Computed values

[HISS] C2N2H5Cl [Cmc2_1, #36]: theoretical Eg = 7.40 eV
[hybrid DFT (HSE06)] Sn5GeSi6N16 [P1, #1]: theoretical Eg = 3.19 eV
[sX-LDA] LiTlSe2 [I-42d], (110) surface, 6.3 Å film: theoretical Eg = 1.78 eV
[r2SCAN+D3(BJ)] Rb2Sb2SSe3 [P1, #1], substitutional Cl impurity at the Se site (ClSe) (site 2 of 3), 1 out of 12 (remark: doubtful: it includes the strain energy of another functional's geometry): substitution energy = -0.77 eV
[hybrid DFT (HSE06)] Fe2Zr2Sc2Si3Ge [Cm, #8]: theoretical Eg = 0.00 eV
[hybrid DFT (HSE06)] SnPbCd2Rb4 [Amm2, #38]: electron effective mass = 0.51 m₀
[SevenNet-l3i5 (machine-learned potential)] Fe2Mg [Fd-3m, #227], neutral Fe-on-Mg antisite (FeMg), 24-atom supercell, Mg-rich conditions: defect formation enthalpy ΔHf = -0.24 eV
[DFT (r2SCAN)] Ag3KCl6 [Cmmm, #65]: average volume per atom = 25.8 A^3/atom
[r2SCAN+D3(BJ)-ATM+SOC] CuAgLaGe2 (100) [I-4m2, #119], 8.5 Å slab: density of electronic states g(E) within roughly 0.2 eV on either side of the Fermi level = 0.474 states/eV per atom
[DFT (r2SCAN)] Ni4Ta3 (100) [I4/mmm, #139], 7.8 Å slab: surface formation energy = 3.12 J/m²
[MACE-MPA-0 (machine-learned potential)] InZr5 [Cmmm, #65]: GH = 32.68 GPa, polycrystalline Young's modulus (Hill) = 87.63 GPa, polycrystalline Poisson's ratio ν (Hill average) = 0.341, longitudinal sound velocity vl (polycrystalline) = 4.397 km s⁻¹, aggregate shear-wave velocity VS = 2.162 km s⁻¹, ΘD (elastic) = 255.7 K
[SevenNet-l3i5 (machine-learned potential)] Nb2BaLiO6 [P4/mmm, #123]: average volume per atom = 13.6 A^3/atom